First-principles data

At the r²SCAN+rVV10 level, a neutral missing Se atom (site 2 of 3) in ordered InSe0.75S0.25 (P-3m1, #164) (relative to the pure elements, supercell of 48 atoms) shows an E_f of 2.6 eV. At the HSE06 level, the (010) surface of ZnWO4 (P21/c) (9.3 Å film) shows a CBM depth below vacuum of 4.1 eV. At the MACE-MPA-0 (machine-learned potential) level, ordered Mg0.75Zn0.25O(0 1 0) (Cm, #8) (4.9-Å-thick slab) shows a specific surface energy of 1.3 J/m^2. According to PBEsol0, Y substituting for Sn in pyrite-type SnO2 (Pa-3) (1 in 8) has a calculated maximum gap around the Fermi energy of 2.454 eV, a net spin magnetization integrated over the cell of 1 Bohr magnetons and a largest local magnetic moment (spin contribution) of 0.249 Bohr magnetons. In experiments on undoped SnO2 (rutile, P42/mnm), the band gap is 3.7 eV. At the HSE06+D3(BJ) level, GaSe (Cmcm, #63) shows a calculated band gap of 1.7 eV. Measurements on GaSe (phase not stated) find a band gap of 2.0 eV (approximate value). At the PBEsol level, a Cu dopant on a Mg site in Mg2CdZn2Te5 (I-4m2, #119) (substituted fraction x = 1/10) shows a substitutional energy of 2.2 eV. At the PET-OMat-S (machine-learned potential) level, Ti8HfVGe6 (I-42m) shows a polycrystalline transverse sound velocity of 3.023 km s⁻¹ and a θD^el of 397.3 K. At the r²SCAN+rVV10 level, a sheet of MnGeS4 (C2/m) (2 layers) shows a work function Φ of 6.5 eV. According to r2SCAN, YTaAl (P4/nmm, #129) has a N(E) within ~0.2 eV of EF of 0.623 states/eV per atom. At the r²SCAN+rVV10 level, an As dopant on a S site in BaCoSO (P2_1/m, #11) (substituted fraction x = 1/8) shows a substitutional energy of 2.5 eV. At the PBEsol level, NiAlNO (P4/nmm, #129) shows a softest optical mode frequency at q = 0 (negative if unstable) of 92.09 1/cm. According to BEEF-vdW, MgHf2C(11-20) (R3m, #160) (6.5-Å-thick slab) (remark: doubtful: it includes the strain energy of another functional's geometry) has a specific surface energy of 2.0 J/m^2. According to r²SCAN+D3(BJ)-ATM, CdSnO3(11-20) (R3c, #161) (8.3-Å-thick slab) has an ionization potential of 6.7 eV. According to PBEsol, a Cd dopant on a Ni site in PdNiGe (P4/nmm, #129) (substituted fraction x = 1/8) has a N(E) within ~0.4 eV of EF of 0.377 states/eV per atom. According to r²SCAN+SOC, YbNi2B2C (I4/mmm, #139) (remark: doubtful: the average over energy may be far from the value at the Fermi level itself, and can even change the other way) has a N(E) within ~0.4 eV of EF of 1.545 states/eV per atom. According to PET-OMAD-S (machine-learned potential), the neutral Y self-interstitial in Y2CuSe (P2_1/m, #11) (relative to the pure elements, supercell of 32 atoms) has an E_f of 3.1 eV.